Simulation summary

compound, case, theory, remark, result
amorphous In-Ga-Zn-O (In:Ga:Zn = 1:3:2), "In atom (bonded to 6 O at 2.10 to 2.34 Å), defect-free, quenched sample 3", LAK on r2SCAN geometries, "such values missed their lab check, which had only other elements; a learned potential made the glass", QCC C_Q for In-115 257 MHz
In2O3 in the amorphous phase, "In atom (neighbours O at 2.06, 2.11, 2.15, 2.21, 2.21 and 2.57 Å; nearest metal In at 3.20 Å; 2.77 Å from the defect) at interstitial H (charge +1; as a hydroxyl; nearest metals In at 2.6 Å, In at 2.6 Å, In at 2.8 Å, In at 2.8 Å and In at 3.5 Å)", HSE06 on r2SCAN geometries, "such values missed their lab check, which had only other elements; a learned potential made the glass; the sign means little, as η is near 1", QCC C_Q for In-115 203 MHz; quadrupolar asymmetry parameter ηQ 0.97
amorphous InGaZnO4 generated with a cooling rate of 270 K/ps, "In atom (bonded to 5 O; to 6 O without the defect; 3.53 Å from the defect) at interstitial H (charge -1; as a hydroxyl; nearest metals Zn at 2.6 Å, Zn at 2.7 Å, Zn at 2.8 Å, In at 2.9 Å and In at 3.3 Å)", HSE06 on r2SCAN geometries, "such values missed their lab check, which had only other elements; a learned potential made the glass; metals trap two of the electrons, and in HSE06 such forms are almost never as stable as charge +1; includes a lasting rearrangement of the glass", QCC C_Q for In-115 -330 MHz
amorphous In-Ga-Zn-O (In:Ga:Zn = 1:2:1), "In atom (bonded to 5 O; 2.60 Å from the defect) at interstitial H (charge -1; as H on metal; nearest metals In at 1.8 Å, In at 2.6 Å, In at 3.2 Å, In at 3.4 Å and Ga at 3.4 Å)", r²SCAN, "such values missed their lab check, which had only other elements; a learned potential made the glass; usually not the lowest form at this charge", QCC C_Q for In-115 154 MHz; quadrupolar asymmetry parameter ηQ 0.69
amorphous In-Ga-Zn-O (In:Ga:Zn = 4:1:1), "In atom (neighbours O at 2.06, 2.14, 2.14, 2.25 and 2.27 Å; H at 1.95 Å; nearest metal In at 3.20 Å; 1.95 Å from the defect) at an O vacancy holding two H (charge 0; as two H on metals; the missing O was bonded to 3 In and 1 Zn; nearest metals In at 2.1 Å, In at 2.1 Å, In at 2.1 Å, In at 3.3 Å and In at 3.8 Å)", HSE06 on r2SCAN geometries, "such values missed their lab check, which had only other elements; a learned potential made the glass; includes a lasting rearrangement of the glass", QCC C_Q for In-115 78 MHz; quadrupolar asymmetry parameter ηQ 0.76
amorphous In-Ga-Zn-O (In:Ga:Zn = 3:1:2), "In atom (bonded to 6 O at 2.07 to 2.36 Å), defect-free, quenched sample 4", LAK on r2SCAN geometries, "such values missed their lab check, which had only other elements; a learned potential made the glass", QCC C_Q for In-115 -211 MHz
amorphous In-Ga-Zn oxide (In:Ga:Zn = 10:1:1), "In atom (bonded to 6 O; to 5 O without the defect; 2.60 Å from the defect) at interstitial H (charge -1; as a hydroxyl; nearest metals In at 2.5 Å, In at 2.6 Å, In at 2.8 Å, In at 2.8 Å and Zn at 3.4 Å)", HSE06 on r2SCAN geometries, "such values missed their lab check, which had only other elements; a learned potential made the glass; it may ionize in a larger cell; metals trap two of the electrons, and in HSE06 such forms are almost never as stable as charge +1", QCC C_Q for In-115 -357 MHz
amorphous In-Ga-Zn-O (In:Ga:Zn = 3:1:1), "In atom (bonded to 5 O; 3.20 Å from the defect) at an O vacancy holding two H (charge +2; as one H on metal and a hydroxyl; the missing O was bonded to 3 In and 1 Ga; nearest metals Ga at 1.7 Å, In at 2.3 Å, In at 2.6 Å, In at 2.9 Å and In at 3.3 Å)", LAK on r2SCAN geometries, "such values missed their lab check, which had only other elements; a learned potential made the glass", QCC C_Q for In-115 237 MHz
amorphous In-Ga-Zn-O (In:Ga:Zn = 2:1:1), "In atom (bonded to 4 O at 2.05 to 2.15 Å), defect-free, quenched sample 5", HSE06 on r2SCAN geometries, "such values missed their lab check, which had only other elements; a learned potential made the glass", QCC C_Q for In-115 390 MHz
amorphous In-Ga-Zn-O (In:Ga:Zn = 4:2:3), "In atom (bonded to 5 O; 2.64 Å from the defect) at interstitial H (charge -1; as H on metal; nearest metals In at 1.8 Å, In at 2.0 Å, Ga at 2.1 Å, In at 2.6 Å and In at 3.5 Å)", LAK on r2SCAN geometries, "such values missed their lab check, which had only other elements; a learned potential made the glass; usually not the lowest form at this charge", QCC C_Q for In-115 132 MHz
non-crystalline In-Ga oxide of metal composition In:Ga = 1:1, "In atom (neighbours O at 2.09, 2.14, 2.14, 2.19 and 2.28 Å; nearest metal In at 3.03 Å; 3.03 Å from the defect) at interstitial H (charge +1; as a hydroxyl; nearest metals In at 2.6 Å, In at 2.7 Å, In at 2.7 Å, In at 3.0 Å and Ga at 3.0 Å)", LAK on r2SCAN geometries, "such values missed their lab check, which had only other elements; a learned potential made the glass; includes a lasting rearrangement of the glass", QCC C_Q for In-115 253 MHz; quadrupolar asymmetry parameter ηQ 0.57
amorphous In-Ga-Zn-O (In:Ga:Zn = 5:1:6), "In atom (bonded to 5 O; to 6 O without the defect; 2.41 Å from the defect) at an O vacancy (charge +2; the missing O was bonded to 2 In and 2 Zn; nearest metals Zn at 2.3 Å, In at 2.4 Å, Zn at 2.5 Å, In at 2.6 Å and Zn at 3.0 Å)", r²SCAN, "such values missed their lab check, which had only other elements; a learned potential made the glass", QCC C_Q for In-115 184 MHz; quadrupolar asymmetry parameter ηQ 0.70